Computed values

Calculations on LiNbO2 (space group R3m) with HISS+SOC yield a calculated smallest direct gap of 2.704 eV.

Calculations on the Na2AgCl3 (100) surface (space group I4/mmm, #139) (thickness t = 7.8 Å) with N12-SX yield a calculated smallest direct gap of 3.705 eV.

With HSE06, we obtain for the NaAg4Cl5 (100) surface (space group I4/mmm, #139) (thickness t = 7.7 Å) a calculated smallest direct gap of 2.920 eV.

With GLLB-SC, we obtain for the ordered BeSe0.5Te0.5 (110) surface (space group I-42d, #122) (thickness t = 7.6 Å) a calculated smallest direct gap of 4.111 eV.

With PBEsol, we obtain for the (11-20) surface of Li4SrBi2 (space group R-3m) (11.9 Å film) a calculated smallest direct gap of 0.644 eV.

With HSE03, we obtain for the Ga2AlN2As (100) surface (space group Imm2, #44) (thickness t = 3.4 Å) a calculated smallest direct gap of 0.764 eV.

Calculations on the CdZn2Se3 (010) surface (space group Cc, #9) (thickness t = 6.1 Å) with HISS yield a calculated smallest direct gap of 3.016 eV.

Calculations on the (100) surface of Al5P4Sb (space group I-4) (8.8 Å film) with HISS+SOC yield a calculated smallest direct gap of 1.173 eV.

With r2SCAN, we obtain for the HfGeO4 (100) surface (space group P4/nbm, #125) (thickness t = 10.2 Å) a calculated smallest direct gap of 4.347 eV.

Calculations on the (100) surface of Sr5S4Se (space group C2/m) (12.3 Å film) with HSEsol yield a calculated smallest direct gap of 1.678 eV.

Calculations on ordered Mg0.75Zn0.25O (space group Cm, #8) with HISS yield a calculated smallest direct gap of 5.277 eV.

Calculations on a thin (100)-oriented layer of Sr2ZnPAs (≈14-Å-thick layer with the outermost P substituted by N, indices in the ordered crystal's lattice basis) with HSE12+SOC yield a calculated smallest direct gap of 1.285 eV.

Calculations on Ga2AlBAs4 (space group R3m, #160) with HSE06 yield a calculated smallest direct gap of 0.768 eV.

With HISS, we obtain for Zn2SiF8 (space group C2/m, #12) a calculated smallest direct gap of 9.005 eV.

With r²SCAN+SOC, we obtain for the (100) surface of Zr2PtSi2 (space group P4/mbm) (6.3 Å film) (remark: doubtful: the gap is so narrow that the bands may be crossed or inverted) a calculated smallest direct gap of 0.351 eV.

Calculations on a 2D form of LiZnCl3 (space group C2/m, #12) (number of layers: 1) with HSE06+D3 yield a calculated smallest direct gap of 6.290 eV.